Simulation summary

interstitial hydrogen close to the interface of a-HfO₂ on 1L WSe₂, 0.4 Å into the monolayer WSe2 from interface 1, bonded to 1 O at charge +1, bonded to 1 Hf at charge -1 / TASK (remark: one site in one model; its depth differs with its charge; the same calculation in HSE06 missed its lab check) / transition level above valence band of monolayer WSe2 (+1/-1) 1.15 eV